DFT results

We ran PBEsol on r²SCAN geometries on Ti migration by the vacancy mechanism in OsAl in Pm-3m (on Al's site, paired with a vacancy of Al) (remark: the same calculation in r2SCAN missed its lab check) and found that its activation energy of diffusion at a fixed vacancy concentration is 4.39 eV.
When silver diffusion by exchange with a vacancy in dinickel silicide in Pnma, no. 62 (at a Ni lattice site with a paired Ni vacancy, cell axes ordered b < a < c) is calculated with PBEsol on r²SCAN geometries (remark: the same calculation in r2SCAN missed its lab check), the activation energy of diffusion at a fixed vacancy concentration is 1.08 eV.
When yttrium diffusion by exchange with a vacancy in hafnium carbide in Fm-3m, no. 225 (occupying the Hf lattice site, associated with a missing Hf atom) is calculated with DFT (r2SCAN) (remark: this method missed its lab check; a lower path may be missing), the activation energy of diffusion at a fixed vacancy concentration is 4.45 eV.
We ran PBEsol on r²SCAN geometries on niobium diffusion by exchange with a vacancy in titanium disilicide in Cmcm, no. 63 (on the Ti site, paired with a V_Ti, axes a < c < b) (remark: the same calculation in r2SCAN missed its lab check; an upper bound) and found that its activation energy of diffusion at a fixed vacancy concentration is 5.55 eV.
We ran PBEsol on r²SCAN geometries on palladium diffusion by exchange with a vacancy in IrAl in Pm-3m, no. 221 (occupying the Al lattice site, associated with a missing Al atom) (remark: the same calculation in r2SCAN missed its lab check; may not be converged with the cell's size) and found that its activation energy of diffusion at a fixed vacancy concentration is 3.48 eV.
When Rh migration by the vacancy mechanism in Mo2C in Pbcn (on Mo's site, paired with a vacancy of Mo, axes a < c < b) is calculated with optB86b-vdW on r²SCAN geometries (remark: the same calculation in r2SCAN missed its lab check), the activation energy of diffusion at a fixed vacancy concentration is 2.37 eV.
We ran PBEsol on r²SCAN geometries on Ni migration by the vacancy mechanism in CoSi2 in Fm-3m (starting from Ni on Si's site and a vacancy of Si, whose lowest pair has Ni moved to Co's site) (remark: the same calculation in r2SCAN missed its lab check; an upper bound; a lower path may be missing) and found that its activation energy of diffusion at a fixed vacancy concentration is 1.37 eV.
We ran RPBE on r²SCAN geometries on Sb migration by the vacancy mechanism in ScAl in Pm-3m (on Al's site, paired with a vacancy of Al) (remark: the same calculation in r2SCAN missed its lab check; the whole cell distorts, so it may depend on the cell's size; an upper bound) and found that its activation energy of diffusion at a fixed vacancy concentration is 2.04 eV.
When bismuth diffusion by exchange with a vacancy in zirconium disilicide in Cmcm, no. 63 (replacing Si, paired with a vacancy on the Si sublattice, axis lengths c < a < b) is calculated with RPBE on r²SCAN geometries (remark: the same calculation in r2SCAN missed its lab check), the activation energy of diffusion at a fixed vacancy concentration is 0.55 eV.
When osmium diffusion by exchange with a vacancy in molybdenum disilicide in I4/mmm, no. 139 (occupying the Mo lattice site, associated with a missing Mo atom) is calculated with DFT (r2SCAN) (remark: this method missed its lab check; may not be converged with the cell's size; an upper bound), the activation energy of diffusion at a fixed vacancy concentration is 6.12 eV.
We ran optB86b-vdW on r²SCAN geometries on tin diffusion by exchange with a vacancy in titanium carbide in Fm-3m, no. 225 (occupying the C lattice site, associated with a missing C atom) (remark: the same calculation in r2SCAN missed its lab check) and found that its activation energy of diffusion at a fixed vacancy concentration is 2.78 eV.
When yttrium diffusion by exchange with a vacancy in iridium oxide in P42/mnm, no. 136 (occupying the Ir lattice site, associated with a missing Ir atom) is calculated with DFT (r2SCAN) (remark: this method missed its lab check; a structure wasn't relaxed in its final electronic state), the activation energy of diffusion at a fixed vacancy concentration is 4.27 eV.
We ran optB86b-vdW on r²SCAN geometries on calcium diffusion by exchange with a vacancy in niobium carbide in Fm-3m, no. 225 (occupying the Nb lattice site, associated with a missing Nb atom) (remark: the same calculation in r2SCAN missed its lab check) and found that its activation energy of diffusion at a fixed vacancy concentration is 5.19 eV.
When Ir migration by the vacancy mechanism in HfN in Fm-3m (on N's site, paired with a vacancy of N) is calculated with PBEsol on r²SCAN geometries (remark: the same calculation in r2SCAN missed its lab check), the activation energy of diffusion at a fixed vacancy concentration is 3.38 eV.
When osmium diffusion by exchange with a vacancy in hafnium diboride in P6/mmm, no. 191 (occupying the Hf lattice site, associated with a missing Hf atom) is calculated with optB86b-vdW on r²SCAN geometries (remark: the same calculation in r2SCAN missed its lab check; may not be converged with the cell's size; an upper bound), the activation energy of diffusion at a fixed vacancy concentration is 4.74 eV.
We ran PBEsol on r²SCAN geometries on indium diffusion by exchange with a vacancy in zirconium carbide in Fm-3m, no. 225 (occupying the Zr lattice site, associated with a missing Zr atom) (remark: the same calculation in r2SCAN missed its lab check; a lower path may be missing) and found that its activation energy of diffusion at a fixed vacancy concentration is 2.35 eV.